a-InZnO (In:Zn = 1:1), O atom (neighbours Zn at 1.95 Å (which has 4 O), Zn at 1.97 Å (5 O), Zn at 2.16 Å (5 O), In at 2.17 Å (6 O)), pristine, quenched model 3, 1 eV broadening, energies calibrated against the measured ZnO peak by r2SCAN with a full core hole (remark: not checked against measurements; a learned potential made the glass) -> O K-edge σ_abs at peak 1 of 3 0.84 Mb, oxygen K-edge photoabsorption cross section at peak 2 of 3 0.79 Mb, O K-edge absorption cross section at the 3rd of 3 peaks 0.67 Mb
amorphous InGaZnO4 cooled from the melt at 3 K/ps, O atom (neighbours Ga at 1.80 Å (which has 4 O), Zn at 1.93 Å (4 O), In at 2.21 Å (6 O)), defect-free, quenched sample 2, rearranged to a lower-energy structure, broadened by 1 eV, energy axis aligned to the experimental ZnO peak by r2SCAN with half a core hole (remark: not checked against measurements; a learned potential made the glass) -> O K-edge σ_abs at peak 1 of 3 1.14 Mb, oxygen K-edge photoabsorption cross section at peak 2 of 3 0.93 Mb, O K-edge absorption cross section at the 3rd of 3 peaks 0.52 Mb
a-InGaZnO (In:Ga:Zn = 4:2:3), O atom (neighbours Zn at 1.89 Å (which has 4 O), In at 2.04 Å (5 O), In at 2.05 Å (5 O)), pristine, quenched model 3, 1 eV broadening, energies calibrated against the measured ZnO peak by r2SCAN with a full core hole (remark: not checked against measurements; a learned potential made the glass) -> O K-edge σ_abs at peak 1 of 4 0.78 Mb, oxygen K-edge photoabsorption cross section at peak 2 of 4 0.85 Mb, O K-edge absorption cross section at the 3rd of 4 peaks 0.71 Mb, O K-edge absorption cross section at the 4th of 4 peaks 0.38 Mb
a-InGaZnO (In:Ga:Zn = 1:3:6), O atom (neighbours Ga at 1.88 Å (which has 4 O), Zn at 2.01 Å (4 O), Zn at 2.02 Å (4 O), Ga at 2.10 Å (5 O)), pristine, quenched model 2, 1 eV broadening, energies calibrated against the measured ZnO peak by LAK with a full core hole on r2SCAN geometries (remark: not checked against measurements; a learned potential made the glass) -> O K-edge σ_abs at peak 1 of 3 1.06 Mb, oxygen K-edge photoabsorption cross section at peak 2 of 3 0.77 Mb, O K-edge absorption cross section at the 3rd of 3 peaks 0.93 Mb